DFT results

Q: What does r2SCAN give for MgRhAl2 (Cmcm)?
A: The rhodium 4d density of states at the Fermi energy per eV per rhodium atom is 0.34 and the aluminum 3p density of states at the Fermi energy per eV per aluminum atom is 0.43.

Task: estimate the r2SCAN result for La5 Mg1 Zn6 (Immm, no. 71).
Answer: lanthanum 5d density of states at the Fermi energy per eV per lanthanum atom 1.22, lanthanum 4f density of states at the Fermi energy per eV per lanthanum atom 0.11 and zinc 3d density of states at the Fermi energy per eV per zinc atom 0.014